Simulation summary

1. HgIrF6 (R-3): TM density of states within about 0.2 eV of the Fermi energy 0.607 states/eV per atom, spin polarization ratio near the Fermi energy -95.49 %, largest on-site spin moment 0.716 μ_B
2. ZrIr2Au (P4/mmm), -2% strain applied along the [001] axis: r2SCAN density of states within about 0.2 eV of the Fermi energy 0.706 states/eV per atom, mean Fermi speed 3.617 10⁵ m/s, strain energy Es 4.725 meV/atom, uniaxial stress σ (positive in tension) -4.867 GPa
3. HfPd2In (P4/mmm), +0.8% isotropic strain within the (001) plane: HSEsol+SOC density of states within about 0.2 eV of the Fermi energy 0.352 states/eV per atom, mean Fermi speed 5.278 10⁵ m/s, strain energy Es 1.572 meV/atom, average of the two in-plane principal stresses (tension taken as positive) 1.685 GPa
4. Hf2AgAs4 (P-4m2): r2SCAN density of states within about 0.2 eV of the Fermi energy 0.146 states/eV per atom
5. Ru3CuAl2 (P3m1): LDA density of states within about 0.2 eV of the Fermi energy 0.844 states/eV per atom
6. Pb2ZnSnTe4 (P4/mmm), at 1.5 GPa: r2SCAN density of states within about 0.2 eV of the Fermi energy 0.151 states/eV per atom
7. CrMoO6 (P4/mmm), with the lattice vectors of WMoO6: revTPSS density of states within about 0.2 eV of the Fermi energy 0.471 states/eV per atom, spin polarization ratio near the Fermi energy -62.97 %, largest on-site spin moment 0.775 μ_B
8. NiCu6Zn (P4/mmm), +0.75% isotropic strain within the (001) plane: optPBE-vdW density of states within about 0.2 eV of the Fermi energy 0.366 states/eV per atom, strain energy Es 0.312 meV/atom, average of the two in-plane principal stresses (tension taken as positive) 0.745 GPa
9. Sc4CdCu2Zn (R-3m), -0.75% isotropic strain within the (0001) plane: r2SCAN+D3(BJ)-ATM density of states within about 0.2 eV of the Fermi energy 0.705 states/eV per atom, strain energy Es 1.217 meV/atom, average of the two in-plane principal stresses (tension taken as positive) -1.461 GPa
10. LaPdCuLi (R3m), +2.4% shear, axes [11-20] and [1-100]: vdW-DF2 density of states within about 0.2 eV of the Fermi energy 0.494 states/eV per atom, mean Fermi speed 4.295 10⁵ m/s
11. Ta3MoN2 (P3m1): MS1 density of states within about 0.2 eV of the Fermi energy 0.495 states/eV per atom
12. Re5Fe (Cmmm), with the lattice vectors of Mn5Fe: EV93 (remark: doubtful: a control may not isolate what it is meant to, or may not be quite as described) density of states within about 0.2 eV of the Fermi energy 0.922 states/eV per atom